{"compound": "orthorhombic GeS", "space_group": "Pnma", "system": "P replacing S (P_S), 1 in 16", "method": "MACE-MPA-0 (machine-learned potential)", "remark": "doubtful: it includes the strain energy of another functional's geometry", "substitution energy [eV]": 1.08}
{"compound": "Cu3TaSe4", "space_group": "P-43m", "system": "Te replacing Se (Te_Se), 1 in 16", "method": "GGA-PBEsol", "substitution energy [eV]": 0.54}
{"compound": "WTaS4", "space_group": "P-6m2", "system": "Cl replacing S (Cl_S) (next to 3 W), 1 in 16", "method": "SevenNet-l3i5 (machine-learned potential)", "remark": "doubtful: it includes the strain energy of another functional's geometry", "substitution energy [eV]": 0.61}
{"compound": "alpha-Si3N4", "system": "B replacing Si (B_Si) (site 2 of 2), 1 in 12", "method": "PBE+D3", "remark": "doubtful: it includes the strain energy of another functional's geometry", "substitution energy [eV]": 2.58}
{"compound": "ordered Mg0.125Cd0.25Zn0.625O", "space_group": "P3m1", "system": "Fe replacing Zn (Fe_Zn) (site 2 of 5), 1 in 15", "method": "GGA-PBEsol", "substitution energy [eV]": 0.60}
{"compound": "Mg2CdSnO4", "space_group": "Pm", "system": "Ga replacing Mg (Ga_Mg) (site 1 of 2), 1 in 8", "method": "rev-vdW-DF2", "substitution energy [eV]": 2.59}
{"compound": "CuInS2", "space_group": "P63/mmc", "system": "Cd replacing Cu (Cd_Cu), 1 in 8", "method": "r²SCAN+rVV10", "remark": "doubtful: it includes the strain energy of another functional's geometry", "substitution energy [eV]": 0.72}
{"compound": "ordered AlAs0.5Sb0.5", "space_group": "P-4m2", "system": "Te replacing As (Te_As), 1 in 8", "method": "r²SCAN", "remark": "doubtful: it includes the strain energy of another functional's geometry", "substitution energy [eV]": 1.21}